DFT results

Si [Fd-3m], Bi on Si's site at the Frank partial of interstitial type, Burgers vector 1/3⟨111⟩, line along ⟨110⟩, fault plane (111), core structure: 5/7 ring, with every atom fourfold, one defect per 15.4 Å of line / HSE06 on r²SCAN geometries (remark: the same calculation in r2SCAN missed its lab check) / binding energy to the dislocation in charge state +1 (positive = attractive) 0.72 eV